- CoNi5Mg2C2 (I4/mmm, No. 139): PBEsol+SOC density of states within about 0.4 eV of the Fermi level 0.686 states/eV per atom, largest spin moment on one atom 0.565 μB, largest orbital moment on one atom, in size 0.038 μB